Computed values

crystal  symmetry  case  functional  result
baddeleyite-type hafnium oxide  -  Li–Ti complex (Li_i–Ti_Hf), charge state -1, total spin 1, approximate point group C1  HSE  net spin on all the Hf atoms 0.11 electrons; net spin on all the Li atoms 0.05 electrons; net spin on all the O atoms 0.26 electrons; net spin on all the Ti atoms 1.58 electrons
HZO  #7  W–La complex (W_Hf–La_Zr), polar o-phase, layer-ordered Hf/Zr (alternating (001) planes), q = -1, S = 1 state, quasi-C1 symmetry  DD-PBE0 on HSE06 geometries  net spin on all the Hf atoms 0.03 electrons; net spin on all the La atoms 0.01 electrons; net spin on all the O atoms 0.43 electrons; net spin on all the W atoms 1.49 electrons; net spin on all the Zr atoms 0.05 electrons
monoclinic zirconia  -  Nb–Hf complex (Nb_Zr–Hf_Zr), charge state -1, total spin 1, approximate point group C1  r2SCAN on HSE06 geometries  net spin on all the Hf atoms 0.01 electrons; net spin on all the Nb atoms 1.39 electrons; net spin on all the O atoms 0.42 electrons; net spin on all the Zr atoms 0.18 electrons